{"formula": "Bi3Mn2SbSeS7", "sg": "No. 8", "xc": "r²SCAN+rVV10", "modulus of elasticity in shear [GPa]": 17, "modulus of elasticity in tension [GPa]": 45}